Calculated properties

Crystal & Space group & System & Theory & Result \\
\hline
Co6Zn3Si2Ge & Cmmm & -2% biaxial strain in the (001) plane & SevenNet-0 (machine-learned potential) & lowest zone-centre optic mode frequency (negative when imaginary) 99.92 cm^-1 \\
cubic AlZnMgCa & F$\bar{4}$3m & - & HSE06 & C$_{44}$ 42.79 GPa; isotropic Poisson ratio (VRH) 0.238; v$_{L}$ (polycrystal) 5.136 km/s; v$_{t}$ (polycrystal) 3.012 km/s; θ$_{D}$ from elastic constants 357.3 K \\